BaSrMgSb2 in Cmc21, no. 36
functional: r²SCAN+rVV10
average Ba vibrational frequency ω_av: 74 cm-1
average Sr vibrational frequency ω_av: 112 cm-1
average Mg vibrational frequency ω_av: 208 cm-1
average Sb vibrational frequency ω_av: 98 cm-1